First-principles data

## a-In-Zn-O (cation ratio In:Zn = 1:5), Zn atom (neighbours O at 1.95, 1.96, 1.99 and 2.05 Å; nearest metal Zn at 2.82 Å; 4.84 Å from the defect) at an O vacancy with one H 3.3 Å away (charge 0; as H on metal; the missing O was bonded to 4 Zn; the metals nearest to the vacant site are In at 1.8 Å, Zn at 2.0 Å, Zn at 2.1 Å, In at 2.5 Å and Zn at 3.4 Å)
LAK on r²SCAN geometries results
remark: a learned potential made the glass; it may ionize in a larger cell; this form is never the stable one in HSE06
net s spin on the atom (in its PAW sphere): 0.003 electrons
net p spin on the atom (in its PAW sphere): 0.003 electrons
net d spin on the atom (in its PAW sphere): 0.002 electrons

## B1 magnesium monoxide, Na_{Mg}–B_{Mg}, charge -1, spin 1/2, about Cs symmetry, nucleus: B with 3 O at 1.52 to 1.57 Å, 2 Mg at 2.53 Å and 1 Na at 2.56 Å, part of the defect and with the most spin
PBEsol on HSE06 geometries results
isotropic ¹¹B hyperfine coupling a: 524 MHz
axial ¹¹B hyperfine coupling b (A∥ = a + 2b): 28.5 MHz
quadrupole coupling eQVzz/h of ¹¹B: -0.55 MHz
net spin on the atom (in its Voronoi cell): 0.511 electrons

## interstitial H near the interface of Al2O3 on Si(001), 0.8 Å into the amorphous Al2O3 from interface 2, the lower (001) face of Si against Al2O3, bonded to 1 O at charge +1, bonded to 1 Si at charge -1
DFT (r2SCAN) results
remark: one site in one model; shallow levels aren't counted; its depth differs with its charge
stable charge across the gap of Si: -1 e

## one Pb atom on suspended single-layer 1H-MoSe2 containing one Mo vacancy, where it lands, in a periodic sheet of 80 atoms
r²SCAN+rVV10 results
highest filled level relative to the vacuum (on the atom's side): -4.99 eV
lowest empty level relative to the vacuum (on the atom's side): -4.62 eV

## one Cs atom on free-standing monolayer 1H-MoSe2 with a vacancy of one Mo and all its six Se neighbours
HSE06+rVV10 on r²SCAN+rVV10 geometries results
remark: the same calculation in r2SCAN+rVV10 missed its lab check; the empty opening is metastable
binding energy (at its deepest site, against the free atom, positive if bound): 3.55 eV
energy relative to the free atom (at the transition state for passing through): -2.49 eV
energy relative to an adatom on the pristine sheet (at its deepest site): -1.74 eV
energy relative to an adatom on the pristine sheet (at the transition state for passing through): -0.67 eV

## α-quartz germanium(IV) oxide, H_{i}–Al_{Ge}, charge +1, spin 1/2, about C1 symmetry, nucleus: O with 1 Al at 1.70 Å and 1 Ge at 1.73 Å, 2.7 Å from the atom with the most spin
DD-PBE0 on HSE06 geometries results
remark: HSE06, which gave the structure, may spread the hole too far
isotropic ¹⁷O hyperfine coupling a: -14.3 MHz
axial ¹⁷O hyperfine coupling b (A∥ = a + 2b): -13.2 MHz
quadrupole coupling eQVzz/h of ¹⁷O: -5.71 MHz
net spin on the atom (in its Voronoi cell): 0.074 electrons

## non-crystalline Na2Si2O5, one He atom, at one cell's lowest site, centred 2.31 Å from the nearest atom of the undisturbed glass, closest contact He to Na 2.35 Å
r²SCAN+rVV10 results
remark: not checked against measurements; a learned potential made the glass
solution energy (from the free gas, negative if bound): 0.02 eV
zero-point correction to the solution energy: 0.03 eV

## complex-formation step [Ru(CH2N5)(H2O)5]⁺ + CH2N5⁻ → [Ru(CH2N5)2(H2O)4] + H2O in aqueous medium, ligand, in any protonation state: 5-aminotetrazolate
PBE0-D3(BJ)/SMD//B3LYP-D4 with no outer waters results
remark: the same calculation in ωB97M-V/SMD missed its lab check; the method's mean absolute error on like measurements is 10.0 log units
log10 of the binding constant at 25 °C: 12.4

## gas-phase dissociative ionization e⁻ + LaCl3(OMe2) → LaCl2(OMe2)⁺ + Cl + 2 e⁻
CCSD(T)//ωB97X-D3(BJ) results
remark: not checked against measurements
thermochemical threshold energy at 0 K: 10.59 eV

## clean anatase-TiO2(101) slab, surface Ti atom (bonded to 5 O, and to O of the adsorbate; 0.6 Å below the adsorbate-free surface's top heavy atom) beside intact adsorbed AlMe2(OiPr), coverage 0.86 per nm²
r²SCAN+rVV10 results
shortest bond length Ti-O: 1.83 Å
longest bond length Ti-O: 2.07 Å
bond length Ti-O (to the adsorbate): 2.03 Å

## HfO2 with the monoclinic P21/c structure and 6.25% cationic substitution by Sn, clamped to the polar phase's (111) plane at 0% biaxial strain, in its own lowest orientation, one quasi-random Hf30Sn2O64 cell
HSE06 on r²SCAN+rVV10 geometries results
remark: not checked against measurements; the monoclinic phase is strongly distorted
energy relative to the polar Pca21 film: -6.9 meV per formula unit

## amorphous In-Ga-Zn oxide (In:Ga:Zn = 3:2:1), Ga atom (neighbours O at 1.84, 1.87, 1.87 and 1.89 Å; nearest metal Ga at 3.15 Å; 1.72 Å from the defect) at an O vacancy (charge +2; the missing O was bonded to 1 In and 2 Ga; nearest metals Ga at 1.7 Å, In at 2.4 Å, Ga at 2.9 Å, Ga at 3.0 Å and In at 3.4 Å)
HSE06 ΔSCF on r²SCAN geometries results
remark: not checked against measurements; a learned potential made the glass; includes a lasting rearrangement of the glass; without the cell's charged background, about 0.2 eV higher per unit of positive charge
core-level Ga 2p binding-energy shift (relative to its element's mean in the defect-free film): 0.27 eV

## Si(100)-(2×1) with a monolayer of hydrogen (one H on every dimerized Si), reaction Si-H* + PCl3 → Si-PCl2* + HCl (ligand exchange on a hydrogen-ended surface), 1.18 nm² cell
r²SCAN+rVV10 results
remark: not checked against measurements
adsorption energy before reaction (negative if bound): -0.33 eV
reaction energy (from the separated reactants to the separated products): -0.14 eV
reaction energy (from the separated reactants to the adsorbed products, before desorption): -0.30 eV
desorption energy of the gaseous product: 0.16 eV

## bare Si0.5Ge0.5(100), with buckled dimers (p(2×2)), intact adsorbed SiMe3(NMe2), coverage 0.82 per nm²
r²SCAN on r²SCAN+rVV10 geometries results
remark: one random arrangement of the alloy
shift of the vacuum level by the adsorbate (relative to the adsorbate-free surface): -1.32 eV

## cubic gallium monoarsenide, H_{i}–O_{As}, charge +2, Cs symmetry, local vibrational mode: the 2nd highest of 5, a bend or wag of H across its bond to O
DFT (r2SCAN) results
share of the mode's kinetic energy (on the defect's H): 0.95
share of the mode's kinetic energy (on the defect's O): 0.04
angle of the motion from a ⟨110⟩ direction (for the defect's H): 0 degrees

## P21/c-phase HfO2 with 6.25% of the cation sites taken by Al and 3.12% of the anion sites taken by H, stress-free, one quasi-random Hf30Al2O62H2 cell
DFT (r2SCAN) results
remark: not checked against measurements
energy relative to the polar Pca21 phase: -49.0 meV per formula unit

## reaction NiCp(NO)* → Ni(NO)* + (Cp)* on Ni/Si-terminated NiSi(111) precovered with 7.8 Ni per nm², 1.16 nm² cell
harmonic transition-state theory on optB88-vdW//rev-vdW-DF2 results
remark: the same calculation in rev-vdW-DF2 missed its lab check on clean surfaces' barriers; may be too fast, as any rise to the separated fragments isn't counted
log10 of the forward rate constant in s⁻¹ (200 °C): 7.8
log10 of the forward rate constant in s⁻¹ (300 °C): 8.7
log10 of the forward rate constant in s⁻¹ (400 °C): 9.3
log10 of the reaction probability per collision from the gas (300 °C): 0.0

## monoclinic ZrO2 (P21/c), Zn on Zr's site, net spin 1 μB at charge -1 and 0 μB at charge -2
HISS results
remark: one charge is never the lowest (negative U); such values missed their lab check
relaxation energy (charge -1, from the geometry of charge -2): 1.36 eV
Huang Rhys factor (charge -1, from the geometry of charge -2): 40
effective phonon energy (charge -1, along the -1/-2 configuration coordinate): 29 meV
relaxation energy (charge -2, from the geometry of charge -1): 1.61 eV
Huang Rhys factor (charge -2, from the geometry of charge -1): 45
effective phonon energy (charge -2, along the -1/-2 configuration coordinate): 32 meV

## amorphous hydrogenated silicon carbonitride (a-SiCN:H) containing 21 at.% hydrogen (Si46N32C26H28 model), reaction Si-N + H2 → Si-H + H-N of one molecule with one Si-N bond, at one 1.81 Å bond picked as typical, with the attacked Si bonded to 3 N and 1 C, and the leaving N to 3 Si at angles of 113° and 121° to the bond, before the molecule comes
r²SCAN+rVV10 results
remark: the glass is a bond-switching model
Bader charge of the attacked Si: 3.02 e
Bader charge of the leaving N: -2.28 e

## CH3CH(CH3)OH* → CH3C(CH3)OH* + H* on Rh(111) precovered with 3.0 CH2CHCH2/nm², 1.01 nm² cell
optB88-vdW//rev-vdW-DF2 results
remark: the same calculation in rev-vdW-DF2 missed its lab check on clean surfaces' barriers; it binds differently on the clean surface
energy of the transition state less that on the clean surface, both relative to the gas: 0.41 eV

## gaseous Ti(GeH3)Cl3, name: trichloro(germyl)titanium
G0W0@ωB97X-D3(BJ)//ωB97X-D3(BJ) results
remark: not checked against measurements
binding energy of occupied level 1 (counted from the highest, with levels of like energy grouped): 9.7 eV
binding energy of occupied level 2 (counted from the highest, with levels of like energy grouped): 11.9 eV
binding energy of occupied level 3 (counted from the highest, with levels of like energy grouped): 12.1 eV
binding energy of occupied level 4 (counted from the highest, with levels of like energy grouped): 12.6 eV
binding energy of occupied level 5 (counted from the highest, with levels of like energy grouped): 12.8 eV
binding energy of occupied level 6 (counted from the highest, with levels of like energy grouped): 13.4 eV

## ferroelectric lithium metatantalate, Pb_{Ta}
DFT (r2SCAN) results
distance from the Pb atom to its nearest neighbour, O (charge +3): 2.06 Å
displacement of the Pb atom from the lattice site (charge +3): 0.10 Å
distance from the Pb atom to its nearest neighbour, O (charge -1): 2.08 Å
displacement of the Pb atom from the lattice site (charge -1): 0.02 Å
distance from the Pb atom to its nearest neighbour, O (charge -3): 2.29 Å
displacement of the Pb atom from the lattice site (charge -3): 0.22 Å

## a-Ga-Zn-O (cation ratio Ga:Zn = 5:1), O atom (bonded to 3 Ga; 3.93 Å from the defect) at an O vacancy holding one H (charge +1; as H on metal; the missing O was bonded to 3 Ga; nearest metals Ga at 1.9 Å, Ga at 2.0 Å, Ga at 2.1 Å, Ga at 3.0 Å and Ga at 3.5 Å)
HSE06 on r²SCAN geometries results
remark: such values missed their lab check; a learned potential made the glass
quadrupole coupling C_Q of ¹⁷O: 5.22 MHz

## RuAl (ruthenium monoaluminide) (Pm-3m), freestanding 1.04 nm (100) film, 7 atomic layers, both faces Al-terminated, with 5.6 O atoms/nm² adsorbed in an ordered layer on the top face, 300 K, current along [010], by projection on atomic spheres
DFT (r2SCAN) results
share of the ballistic conductance (layer 7 from the top, Al): 0.9 %